formula  system  method  remark  result
BH2Cl* dissociation to BHCl* + H* at the (211) surface of rhodium  -  optB88-vdW//rev-vdW-DF2  not checked against measurements  ΔE_r (each adsorbed species calculated separately) -0.31 eV
a-GaZnO (Ga:Zn = 1:1)  Zn atom (bonded to 4 O; 2.94 Å from the defect) at interstitial H (charge +1; as a hydroxyl; nearest metals Zn at 2.4 Å, Zn at 2.4 Å, Zn at 2.5 Å, Ga at 2.6 Å and Ga at 2.7 Å)  r2SCAN meta-GGA  such values missed their lab check; a learned potential made the glass; includes a lasting rearrangement of the glass  ⁶⁷Zn quadrupole coupling C_Q (eQV_zz/h) 20.6 MHz; quadrupolar asymmetry parameter η_Q 0.71